Formula & Space group & System & Method & Remark & net magnetic moment μ [μB/atom] \\
\hline
KNaMn2O3 & #19 & - & DFT (r2SCAN) & - & 0.00 \\
ZrRuN2 & #123 & - & PW91 & - & 0.11 \\
MnFe2Co4Ni5 & #47 & uniaxial [001] strain of +3.6%, laterally clamped & r²SCAN+rVV10 & - & 1.64 \\
TaV2MoO6 & #146 & uniaxial [0001] strain of +0.5% & DFT (PBEsol) & - & 0.31 \\
CrHfN2 & #123 & - & MS2 & - & 0.64 \\
MnAuSb & #129 & same cell size and shape as LiAuSb & DFT-LDA & - & 1.06 \\
Fe3Au & #221 & - & DFT-LDA & - & 1.82 \\
K2ReBr6 & #225 & same cell size and shape as K2ReCl6 & DFT (PBEsol) & - & 0.33 \\
ilmenite (TiFeO3) & - & uniaxial [0001] strain of +2%, laterally clamped & DFT (PBEsol) & - & 0.80 \\
FeGe2 & #69 & under biaxial strain of +2% in the (001) plane & DFT (PBEsol) & - & 0.00 \\
Ti4FeS8 & F-43m & - & DFT (r2SCAN) & - & 0.18 \\
Ti3Se4 & C2/m & +1.5% shear strain between [001] and [010] & DFT (r2SCAN) & - & 0.52 \\
YVO4 & #141 & - & PBE+U & - & 0.00 \\
CoAgNi & #156 & - & revPBE & doubtful & 0.00 \\
SnFeGe & #46 & AFM, alternating (001) planes & DFT (PBE) & - & 0.00 \\
PbNi2O3 & #65 & - & DFT (r2SCAN) & - & 0.22 \\